DFT results

## solid Fe(C7H7O2)(C5H5) (C7H7O2 has SMILES COC([O-])=C1C=CC=C1), molecular solid, space group: P21/c, formula units per primitive cell: 8
rev-vdW-DF2 results
mean Fe-C bond length: 2.035 Å
shortest intermolecular O-H contact: 2.17 Å
shortest intermolecular C-H contact: 2.66 Å
shortest intermolecular H-H contact: 2.18 Å

## solid Fe(C14H8F6) (C14H8F6 has SMILES FC1(F)C(F)(F)C(F)([c-]2cccc2)C1(F)[c-]1cccc1), molecular crystal, space group P21/c, 4 formula units per primitive cell
rev-vdW-DF2 results
mean Fe-C bond length: 2.024 Å
shortest intermolecular F-H contact: 2.39 Å
shortest intermolecular F-C contact: 3.11 Å
shortest intermolecular C-H contact: 2.85 Å
shortest intermolecular Fe-C contact: 4.15 Å